Computed values

| compound | symmetry | theory | total energy per atom referenced to the zinc-blende (B3) structure [meV/atom] |
|---|---|---|---|
| boron monophosphide | P63/mmc | PBE+D3(BJ) | 478.6 |